isolated W adatom on Rh(111) under 1.5% biaxial tensile strain
functional: DFT (PBEsol)
nearest-neighbour distance to Rh at the preferred adsorption site: 2.28 Å
adatom z coordinate at its ground-state site, with the clean surface's topmost atom at z = 0: 1.59 Å
Bader charge in the most favourable adsorption site: 0.75 e
abs(m<sub>s</sub>) of the adatom from Hirshfeld partitioning, lowest-energy adsorption site: 0.00 μB
E<sub>hcp</sub> − E<sub>fcc</sub>: -0.193 eV

a single Co adatom on two layers of pseudomorphic Rh on Cu(111)
functional: r2SCAN+rVV10
remark: probably depends on the cell's size; the slab's magnetism may be an artefact; the added element's arrangement is assumed
minimum adatom–Rh distance at the TS of the lowest-barrier hop: 2.32 Å
adatom height at the transition state of the easiest hop, relative to the clean surface's outermost atom: 1.46 Å
Bader charge in the transition state (TS) of the easiest hop: 0.43 e
magnitude of the adatom's Hirshfeld magnetic moment (spin only) at the easiest hop's transition state: 2.38 μB